Simulation summary

We ran HSE on the (100) surface plane of tetragonal RhCo₂ (P4/nmm) (slab thickness = 6.5 Å) (remark: doubtful) and found that its work function is 4.30 eV.